Q: What does r2SCAN+U, at the ground state's structure give for langasite-type TaAl3Sr3Si2O14?
A: The Ce(III) 5d level depth below EC (est.) is 0.99 eV.

Q: What does r2SCAN+rVV10 give for CaCuSbS3 (Pmn21)?
A: The calculated band-gap energy is 1.10 eV.

Q: What does hybrid DFT (HSE06) give for rhombohedral InAuSe2 (No. 166)?
A: The calculated lowest direct bandgap is 1.05 eV, the calculated band gap in the presence of spin-orbit coupling is 0.76 eV, the calculated density is 7.04 g/cm³ and the energy above the convex hull of competing phases is 52 meV per atom.

Q: What does DFT (r2SCAN) give for triclinic Ti3B27O9N25 (No. 1)?
A: The magnetic moment is 0.00 μB per atom.